| Compound | Space group | Method | Average Mg-site bond length (4 nearest neighbors) [Å] |
|---|---|---|---|
| MgHg$_2$S$_2$Se | C2 | r2SCAN+rVV10 | 2.501 |
| Cd$_5$MgS$_5$Se | Cm | DFT-r2SCAN | 2.486 |